First-principles data

When the (010) surface plane of Cs1 Pd1 Rb1 Se2 (Imm2, No. 44) (film 7.6 angstroms in thickness) is calculated with r2SCAN+SOC (remark: doubtful: it includes the strain energy of another functional's geometry), the E_surf is 0.4 J/m^2.